DFT results

According to r²SCAN, arsenic incorporated on the nitrogen sublattice (AsN) (next to 1 Ga, 2 Ge and 1 Zn) in Zn₃Ga₂Ge₃N₈ (P-4, no. 81) (1 in every 16 substituted) has a ΔE_sub of 2.94 eV.

According to r²SCAN, tin incorporated on the magnesium sublattice (SnMg) in MgGeO₃ ilmenite (1 in every 8 substituted) has a ΔE_sub of 6.42 eV.

According to HSE, Nb substituting for Y in YB6 (Pm-3m) (1 in 8) has a ΔE_sub of 4.14 eV.

At the HSE level, Mn substituting for W (site 1 of 3) in W2N3 (Cm) (1 in 12) (remark: doubtful: it includes the strain energy of another functional's geometry) shows a ΔE_sub of 3.61 eV.